DFT results

1. an adlayer of atomic P on Si-terminated tetragonal MoSi2(112), 1.24 nm² cell: optB88-vdW//rev-vdW-DF2 (remark: not checked against measurements) mean formation energy per adsorbate (0.8 per nm², against PH3(g) and H2(g)) -1.10 eV, mean formation energy per adsorbate (2.4 per nm², against PH3(g) and H2(g)) -1.13 eV, mean formation energy per adsorbate (4.8 per nm², against PH3(g) and H2(g)) -0.86 eV
2. overlayer of SiH3 species on the NiSi(010) slab terminated by both Ni and Si atoms (bulk axes b < a < c), supercell area of 1.16 nm²: RPBE//rev-vdW-DF2 (remark: not checked against measurements; at best metastable in rev-vdW-DF2) mean formation energy per adsorbate (0.9 per nm², against SiH4(g) and H2(g)) -0.40 eV, mean formation energy per adsorbate (2.6 per nm², against SiH4(g) and H2(g)) -0.40 eV, mean formation energy per adsorbate (6.1 per nm², against SiH4(g) and H2(g)) -0.23 eV, mean formation energy per adsorbate (7.8 per nm², against SiH4(g) and H2(g)) 0.09 eV
3. MeCp adlayer on the Rh(211) surface, supercell area of 1.07 nm²: rev-vdW-DF2 (remark: not checked against measurements; a forced packing, past saturation) mean formation energy per adsorbate (3.7 per nm², against CH4(g) and H2(g)) 5.01 eV, mean formation energy per adsorbate (4.7 per nm², against CH4(g) and H2(g)) 5.65 eV, mean formation energy per adsorbate (5.6 per nm², against CH4(g) and H2(g)) 6.06 eV
4. adlayer of Cp on Si-terminated NiSi2(111), supercell area of 1.15 nm²: r2SCAN+rVV10//rev-vdW-DF2 (remark: not checked against measurements; a forced packing, past saturation) mean formation energy per adsorbate (6.1 per nm², against CH4(g) and H2(g)) 6.96 eV